DFT results

compound; case; theory; remark; lower frequency of the two H modes orthogonal to the reaction coordinate in a rigid host [cm⁻¹]; frozen-host vibration frequency of the hydrogen atom for the harder of its two modes transverse to the path [cm⁻¹]
Mo(111) with H at the transition state for inward diffusion; end states: most stable surface site and most stable subsurface site down to 2.15 Å, moving atom: the most weakly adsorbed of 8 H per cell (15.5 nm⁻²), others remain adsorbed; rev-vdW-DF2; rough, as the saddle is mainly a motion of other atoms; 1421; 1755